Computed values

scandium-doped wurtzite GaN (16.7% of cation sites) ((0001) epitaxial film, 0% biaxial strain, alloy modeled by one Ga40Sc8N48 SQS) was studied in DFT (PBEsol) (remark: not checked against measurements), where its ε_⊥(0) relative to c at fixed strain equals 10.70 and its ε_zz (static, z ∥ c) at constant strain equals 12.37.
Within ωB97M-V//ωB97X-D3(BJ), the gas-phase dissociation GaMe(OMe)2⁺ (rearranged) → GaMe(OMe)⁺ + OCH3 (remark: not checked against measurements) is found to have a dissociation energy at 0 K of 1.83 eV.
Within DFT (r2SCAN), an O atom (neighbours Ga at 1.83 Å (which has 4 O), Zn at 1.92 Å (4 O), Zn at 1.98 Å (3 O); 2.83 Å from the defect) at interstitial H (charge -1; as H on metal; nearest metals Zn at 1.6 Å, In at 2.0 Å, In at 2.4 Å, Zn at 2.8 Å and Ga at 3.7 Å) in non-crystalline In–Ga–Zn oxide with [In]:[Ga]:[Zn] = 2:1:1 (remark: such values missed their lab check; a learned potential made the glass; usually not the lowest form at this charge; includes a lasting rearrangement of the glass) is found to have a C_Q(¹⁷O) of 5.56 MHz and an EFG asymmetry parameter η of 0.73.
Within DD-PBE0 on HSE06 geometries, Ge substituting for Ti (GeTi) in anatase TiO2 (charge +1, spin 1/2, about Cs symmetry, nucleus: O with 3 Ti at 1.92 to 2.00 Å, 2.72 Å from the atom with the most spin, mean of 2 alike) is found to have an isotropic hyperfine parameter a for ¹⁷O of -7.81 MHz, a ¹⁷O anisotropic hfi parameter (A∥ − a)/2 of -7.60 MHz, a ¹⁷O quadrupole coupling constant of -1.10 MHz and a local spin population from Voronoi analysis of 0.044 electrons.
Se substituting for O (SeO) in InGaZnO4 (space group No. 10) (cation-ordered structure, O site coordinated by 2 Ga + 2 Zn, average distance 2.03 Å, total magnetic moment 1 μB for q = +1 and 0 μB for q = 0, metastable configuration for q = 0) was studied in HISS (remark: one charge is never the lowest (negative U)), where its offset ΔQ of the potential energy curve minima for charge states +1 and 0 equals 2.85 amu^½ Å and its largest single-atom relaxation between charge states +1 and 0 equals 0.22 Å.
the gas-phase ion-pair formation e⁻ + CF3SO3H → CF3SO2⁺ (as loosely held pieces) + OH⁻ + e⁻ (parent molecule: trifluoromethanesulfonic acid) was studied in B2GP-PLYP-D3(BJ)//ωB97X-D3(BJ) (remark: not checked against measurements), where its reaction threshold energy from thermochemistry at 0 K equals 11.30 eV.
An In atom (bonded to 5 O; to 6 O without the defect; 2.50 Å from the defect) at an O vacancy holding one H (charge +1; as H on metal; the missing O was bonded to 2 In, 1 Ga and 1 Zn; nearest metals Ga at 1.8 Å, In at 2.1 Å, Zn at 2.5 Å, In at 2.5 Å and In at 3.6 Å) in non-crystalline In–Ga–Zn oxide with [In]:[Ga]:[Zn] = 2:3:1 was studied in DFT (r2SCAN) (remark: not checked against measurements; a learned potential made the glass; without the cell's charged background, about 0.2 eV higher per unit of positive charge; with the core hole its sign may differ), where its In 1s binding energy shift without final-state effects, relative to the In average in the defect-free film equals 0.19 eV and its change in the atom's initial-state In 1s binding energy on introducing the defect equals 0.30 eV.
Within transition-state theory on r2SCAN+rVV10, the reaction [C2H5O]* + HfCl4 → Cl* + [C2H5O]HfCl3 at a full inhibitor layer of ethanol (bound by EtOH + OH* → C2H5O* + H2O; 4.7 per nm²) on amorphous Ta2O5 with 4.7 OH per nm² (1.27 nm² cell, gas at 10 Pa) (remark: not checked against measurements; from a constrained structure, not a true saddle; in the adsorbed product the ligand only bridges to the surface; one patch of a glass that a learned potential made; the products lie above the transition state; the slab has a lower form; the top may be a constrained point on the way into the layer; with estimated vibrations) is found to have a log k_b (base 10, backward reaction, s⁻¹) at 250 °C of 3.3.
Ti(NH3)Br2 adsorbed on N/Ti-terminated TiN(100) was studied in rev-vdW-DF2, where its d(Ti_ads–N_surf), shortest equals 1.94 Å, its shortest bond from adsorbate Ti to surface Ti equals 2.76 Å, its d(Br_ads–Ti_surf), shortest equals 2.78 Å, its intra-adsorbate Ti–Br bond length equals 2.50 Å, its intra-adsorbate Ti–N bond length equals 2.26 Å and its longest N-H bond length in the adsorbate equals 1.03 Å.
the aqueous cleavage of the Si-Si bond of SiH(OH)-SiH2 in the ring SiH(OH)(SiH2)4 (a cluster model of amorphous silicon) by HF (microsolvated by 3 extra waters, 1 mol/L etchant, associative route) was studied in ωB97M-V/SMD//B3LYP-D4 (remark: this method missed its lab check; in ωB97M-V/SMD it lies below a neighboring minimum, so is no barrier from that side), where its G(TS3, H transfer) − G(isolated reactants) at 25 °C equals 49.2 kJ mol⁻¹.
gaseous VO(OH)2⁻ (triplet, anion of: dihydroxooxovanadium) was studied in B2GP-PLYP-D3(BJ)//ωB97X-D3(BJ) (remark: the singlet is spin-contaminated, so the true gap may differ much), where its ΔE(triplet → singlet) excluding zero-point energy equals 0.27 eV.
a stack of MoSe2, MoSe2 and WSe2 (bottom to top) in AbA BcB CaC stacking (sites lettered from the bottom, anions in capitals, strained to a common lattice) was studied in HSE06-D3(BJ) on r2SCAN+rVV10 geometries (remark: not checked against measurements), where its electrostatic potential jump from the vacuum below to the vacuum above equals -65.5 mV and its P_2D (out of plane, positive upward) equals -0.580 pC/m.
Within ωB97M-V//ωB97X-D3(BJ), the gas-phase dissociative ionization e⁻ + Hf(NMe2)2(OH) → Hf(NMe2)(OH) + NMe2⁺ + 2 e⁻ (remark: not checked against measurements; a ground state's spin is unsure; the ion is taken intact, though it has a lower isomer) is found to have a reaction threshold energy from thermochemistry at 0 K of 12.45 eV.
Within r2SCAN+rVV10, Ba-alloyed SrTiO3 perovskite with 3 Ba on the Sr sublattice per 4 formula units (lowest arrangement found, (001) film at -2% biaxial strain, space group P4mm, pseudocubic axes a ≤ b) (remark: not checked against measurements; for one orientation of the dopants) is found to have a cell parameter a of 3.899 Å, a b lattice parameter of 3.899 Å, a unit-cell dimension c of 4.095 Å, a cell volume divided by the number of formula units of 62.23 Å3 and an average cation–anion–cation bond angle between linked octahedra of 173.4 °.
the gas-phase dissociative ionization e⁻ + ZrF4(PMe3) → ZrF4⁺ + PMe3 + 2 e⁻ was studied in B2GP-PLYP-D3(BJ)//ωB97X-D3(BJ) (remark: not checked against measurements), where its reaction threshold energy from thermochemistry at 0 K equals 14.99 eV.
the aqueous oxidation of the Ge-Ge bond of Ge(GeH3)(OH)2-GeH3 (a cluster model of germanium) by peracetic acid with HF (+3 explicit H2O, [preassociated etchant] = 1 M, stepwise oxidation) was studied in r2SCAN-D4/SMD//B3LYP-D4 (remark: this method missed its lab check; B3LYP-D4 and ωB97M-V disagree, so the saddle may be misplaced; ωB97M-V's barriers for Ge and SiGe are far above those from measured etch rates), where its effective activation Gibbs energy at 25 °C (maximum rise above the lowest preceding minimum, reactants included) equals 54.6 kJ mol⁻¹ and its decadic logarithm of the Eyring–Polanyi rate per bond in s⁻¹ at 25 °C with the pre-formed etchant complex at 1 mol dm⁻³ equals 3.2.
Within r2SCAN + Landauer transport, fcc-Cu(111)/rs-TaN(111)/fcc-Cu(111) with an Ta-terminated, 3-atomic-layer TaN film (lowest layer named first, shared in-plane supercell holding 13:9:13 surface cells, peak strain 1.5%, angle between close-packed rows across the lower interface 14°, across the upper 14°, metal on the two sides in twinned orientations) (remark: this method missed its lab check on sharp joins of pure metals; an idealized interface) is found to have an area-specific resistance of 0.995 fΩ m², a mean electron reflection probability of 52.6 % and a G/A (Landauer) of 0.5280 ×10¹⁵ S/m².
Within DFT (r2SCAN), substitutional Fe on the Cu site at the maximum of the generalized stacking fault energy (GSFE) curve for 1/6[11-2] slip on the (111) plane in Cu (space group No. 225) is found to have a QTAIM charge of Fe in the site adjacent to the fault plane of 0.43 e, a d_min(Fe–X) at the site nearest the fault plane, X = any neighboring atom of 2.482 Å, a net atomic charge of Fe from Bader analysis, far from the fault of 0.42 e, a shortest bond length of Fe in the bulk-like region away from the fault of 2.536 Å and a relaxation volume far from the fault of 1.3 Å3.
Diffusion of interstitial N in Co (space group No. 225) (spin-polarized, FM order) was studied in r2SCAN on rescaled RPBE geometries (remark: the same calculation in RPBE missed its lab check on diffusivities; this functional tends to overestimate metals' moments), where its migration energy for three-dimensional diffusion excluding zero-point energy equals 1.57 eV and its 3D diffusion barrier with RPBE zero-point correction equals 1.56 eV.
Within DD-RSH-CAM, Mn substituting for In (MnIn) in c-In2O3 (Wyckoff position 24d, coordinated by 6 O at an average distance of 2.19 Å) is found to have a shortest Mn–O separation, defect charge 0 of 1.93 Å and a manganese displacement from the lattice site in the 0 charge state of 0.09 Å.
Within RPBE on r2SCAN geometries, Li substituting for Ir at an intrinsic stacking fault (ISF) on (111) in Ir (space group No. 225) (remark: not checked against measurements) is found to have a ΔE_seg (site adjacent to the fault plane, nearest position, negative = segregation favored) of -0.360 eV.
Within ωB97M-V//ωB97X-D3(BJ), the gas-phase fragmentation of AlH2(NiPr2) into separated NiPr2⁺ (isomerized) and AlH2⁻ ions by inelastic electron scattering (remark: not checked against measurements) is found to have a reaction threshold energy from thermochemistry at 0 K of 8.03 eV.
Within scalar-relativistic MP2, an isolated pair of neutral O and Tl atoms (lowest electronic state found, relative to the separate atoms) (remark: not checked against measurements) is found to have an interatomic potential at 0.2 Å of 10151.7 eV, an interatomic potential at 0.25 Å of 6310.4 eV, an interatomic potential at 0.3 Å of 4080.2 eV, an interatomic potential at 0.35 Å of 2746.4 eV, an interatomic potential at 0.4 Å of 1923.2 eV and an interatomic potential at 0.45 Å of 1386.0 eV.
conversion of the ring species cyclo[C(CHCH)CCHCHCHCH]* to cyclo[C(CHCH)CCCHCHCH]* with release of H* onto Mo(321) was studied in harmonic transition-state theory on RPBE//rev-vdW-DF2, where its log10 of the rate constant of the forward reaction in s⁻¹ at 200 °C equals 12.4, its log10 of the rate constant of the forward reaction in s⁻¹ at 300 °C equals 12.6, its log10 of the rate constant of the forward reaction in s⁻¹ at 400 °C equals 12.7 and its log₁₀(k_−1/s⁻¹), reverse step, per site with θ = 1 for each reacting adsorbate, T = 300 °C equals 2.6.